Computed values

formula  system  method  remark  result
(Mg, O)-codoped rock-salt Al0.75Sc0.25N with 4.17% of the cations replaced by Mg and 4.17% of the anions by O  stress-free, one quasi-random Al34Sc12Mg2N46O2 cell  GGA-PBEsol  not checked against measurements  a 4.181 angstrom
wurtzite GaN with Er on 50% of the cation sites  stress-free, one quasi-random Ga24Er24N48 cell  LDA  not checked against measurements  a 3.486 angstrom; unit-cell dimension along the c axis 5.173 angstrom